Computed values

Compound, Case, Functional, Length of the new H-N bond in the product [Å]
clean TiN(100) surface, "reaction C2H5O* → C2H4 + O* + H* at a full inhibitor layer of ethanol (bound by EtOH → C2H5O* + ½ H2; 6.7 per nm²), in-plane cell area 1.78 nm²", r²SCAN+rVV10, 1.03